## HgZn2Te3 in C2
GGA-PBEsol results
hole effective mass (harmonic mean over directions): 0.306 m0
shear modulus (VRH average): 22.17 GPa
Hill-averaged Young's modulus: 56.87 GPa
VRH Poisson's ratio: 0.282
longitudinal wave velocity of the polycrystalline aggregate: 3.149 km/s